{"compound": "AlOs", "space_group": "Pm-3m", "system": "vacancy-mediated K diffusion, substituting for Al, as a complex with a vacant Al site", "method": "PBEsol on r2SCAN geometries", "remark": "not checked against measurements; activation energies built on it missed their lab check", "migration energy for three-dimensional diffusion [eV]": 4.09, "highest transition-state energy among the impurity hops, referenced to the ground-state impurity–vacancy complex [eV]": 4.09}
{"compound": "nickel monosilicide", "space_group": "Pnma", "system": "vacancy-mediated Hf diffusion, Ni-substitutional, in a pair with V_Ni, axes chosen so that c > a > b", "method": "PBEsol on r2SCAN geometries", "remark": "not checked against measurements; an upper bound; activation energies built on it missed their lab check", "migration energy along [010] [eV]": 2.13, "upper estimate of the hopping barrier for two-dimensional migration within the (001) plane [eV]": 2.81, "upper-bound activation energy for migration in three dimensions [eV]": 2.81, "highest transition-state energy among the impurity hops, referenced to the ground-state impurity–vacancy complex [eV]": 0.58}
{"compound": "diffusion of the interstitial N along the coincidence interface of Si-terminated NiSi2(111) with Ta-terminated WC-type TaN(0001)", "system": "domain-matched at 7:12 surface unit cells, 10.9° twist, TaN carrying strains of -1% and -1%", "method": "RPBE", "remark": "the same calculation in r2SCAN missed its lab check; an idealized interface", "migration barrier along [-101] [eV]": 1.71, "migration barrier along [1-21] [eV]": 1.71, "migration barrier along the easiest direction, referenced to bulk [eV]": 1.39, "migration barrier in the easiest direction minus the bulk's, plus the segregation energy [eV]": -0.76}
{"compound": "titanium(IV) carbide", "space_group": "Fm-3m", "system": "vacancy-mediated Cd diffusion, substituting for C, as a complex with a vacant C site", "method": "PBEsol on r2SCAN geometries", "remark": "not checked against measurements; activation energies built on it missed their lab check", "migration energy for three-dimensional diffusion [eV]": 3.10, "highest transition-state energy among the impurity hops, referenced to the ground-state impurity–vacancy complex [eV]": 1.99}
{"compound": "niobium diboride", "space_group": "P6/mmm", "system": "vacancy-mediated Si diffusion, substituting for Nb, as a complex with a vacant Nb site", "method": "DFT (r2SCAN)", "remark": "not checked against measurements; the ideal crystal is unstable in this method; a structure wasn't relaxed in its final electronic state; an upper bound; activation energies built on it missed their lab check", "migration barrier within the (001) plane [eV]": 4.02, "upper-bound activation energy for migration in three dimensions [eV]": 6.65, "highest transition-state energy among the impurity hops, referenced to the ground-state impurity–vacancy complex [eV]": 0.25}
{"compound": "gold", "space_group": "Fm-3m", "system": "vacancy-mediated Be diffusion, substituting for Au, as a complex with a vacant Au site", "method": "PBEsol on r2SCAN geometries", "remark": "not checked against measurements", "migration energy for three-dimensional diffusion [eV]": 0.20, "highest transition-state energy among the impurity hops, referenced to the ground-state impurity–vacancy complex [eV]": 0.20, "solute–vacancy binding enthalpy at 0 K (positive when the pair is bound) [eV]": 0.10}
{"compound": "ruthenium monosilicide", "space_group": "Pm-3m", "system": "vacancy-mediated Co diffusion, substituting for Ru, as a complex with a vacant Ru site", "method": "PBEsol on r2SCAN geometries", "remark": "not checked against measurements; an upper bound; activation energies built on it missed their lab check", "migration energy for three-dimensional diffusion [eV]": 3.82, "highest transition-state energy among the impurity hops, referenced to the ground-state impurity–vacancy complex [eV]": 2.99}
{"compound": "sinoite (disilicon dinitride oxide)", "system": "interstitial S diffusion, path: the lowest for long-range travel along one line, charge -2", "method": "DFT (r2SCAN)", "remark": "not checked against measurements", "barrier height for migration [eV]": 0.98, "ΔVm (> 0 if the migration barrier rises under compression) [Å3]": 0.6, "∂Em/∂ε_biax in the (001) plane, tensile strain positive [meV/%]": -37, "slope of the hopping barrier versus tensile strain for uniaxial loading along [100] [meV/%]": -5}
{"compound": "wurtzite beryllium monoxide", "space_group": "P6₃mc", "system": "O-vacancy-assisted migration of O-site Cl, path: the lowest for long-range travel within one plane, charge +3", "method": "hybrid DFT (HSE06)", "remark": "the pair may not be bound; not checked against measurements", "barrier height for migration [eV]": 2.50}
{"compound": "pentatitanium trisilicide", "space_group": "P6₃/mcm", "system": "vacancy-mediated Nb diffusion, substituting for Ti, as a complex with a vacant Ti site", "method": "PBEsol on r2SCAN geometries", "remark": "not checked against measurements; activation energies built on it missed their lab check", "migration energy along [001] [eV]": 3.08, "upper-bound activation energy for migration in three dimensions [eV]": 3.63, "highest transition-state energy among the impurity hops, referenced to the ground-state impurity–vacancy complex [eV]": 1.89}
{"compound": "tungsten silicide", "space_group": "I4/mmm", "system": "vacancy-mediated Y diffusion, substituting for W, as a complex with a vacant W site", "method": "optB86b-vdW on r2SCAN geometries", "remark": "not checked against measurements; an upper bound; activation energies built on it missed their lab check", "migration barrier within the (001) plane [eV]": 5.77, "upper-bound activation energy for migration in three dimensions [eV]": 9.06, "highest transition-state energy among the impurity hops, referenced to the ground-state impurity–vacancy complex [eV]": 5.52}
{"compound": "diffusion of the interstitial F in bulk CoSi2", "method": "DFT (r2SCAN)", "remark": "this method missed its lab check; some host atoms leave their sites in the lowest form", "migration energy (Em) [eV]": 1.57}